DFT results

r2SCAN predicts that orthorhombic Ba₂Ag₅Sn₃ (Ibam) has a partial DOS of Ba 5d states at E_F per eV and Ba atom of 0.55, a partial DOS of Ag 4d states at E_F per eV and Ag atom of 0.068, a partial DOS of Sn 5s states at E_F per eV and Sn atom of 0.039 and a partial DOS of Sn 5p states at E_F per eV and Sn atom of 0.73.
r2SCAN predicts that tetragonal ZrCr₂ (I4₁/amd) has an average net Bader charge per Zr atom of 1.12 e and an average net Bader charge per Cr atom of -0.56 e.
r2SCAN+rVV10 predicts that orthorhombic Sr₂MgTe₃ (Pnma) has an average net Bader charge per Sr atom of 1.50 e, an average net Bader charge per Mg atom of 1.60 e and an average net Bader charge per Te atom of -1.54 e.
r2SCAN gives CrTiVTe4 (Cm) a d ln μ/d ln V of the magnetic moment μ of 0.23 and a K of 51.3 GPa.
r2SCAN predicts that orthorhombic VMnB₂ (Pnma) has a largest magnetic moment from the spin density integrated over an atomic sphere of 1.65 μB and an E(best non-AM order) − E(best AM order) of -1.0 meV per magnetic atom.
r2SCAN gives monoclinic Li₂CrHfS₄ (P2/m) a mean Bader atomic volume of lithium of 3.7 Å^3, a mean Bader atomic volume of chromium of 11.1 Å^3, a mean Bader atomic volume of hafnium of 12.1 Å^3 and a mean Bader atomic volume of sulfur of 27.1 Å^3.
r2SCAN predicts that monoclinic Sm₅As₂O₁₀Cl (C2/m) has a m_e* at 7° from the ab-plane normal of 0.79 m0, an electron effective mass at 7° from the a axis of 0.89 m0 and an electron effective mass along the b axis of 0.98 m0.
r2SCAN gives monoclinic Mg₆IrPt₅ (P2/m) an ε″ (interband, 0.5 eV) of 58, an ε″ (interband, 0.75 eV) of 37, an ε″ (interband, 1 eV) of 32, an ε″ (interband, 1.25 eV) of 29, an ε″ (interband, 1.5 eV) of 25 and an ε″ (interband, 2 eV) of 16.